1. AgTa2O6 in P4/mmm: r2SCAN meta-GGA wavelength at the reflectance minimum 690 nm, reflectivity at the dip 10 %
2. YNiRhGe2 in P4/nmm: r2SCAN meta-GGA wavelength at the reflectance minimum 580 nm, reflectivity at the dip 46 %
3. Y3Pd12Sb in P4/mmm: r2SCAN meta-GGA wavelength at the reflectance minimum 620 nm, reflectivity at the dip 47 %
4. Nb3CoAl3Si2 in P-62m: r2SCAN meta-GGA wavelength at the reflectance minimum 740 nm, reflectivity at the dip 56 %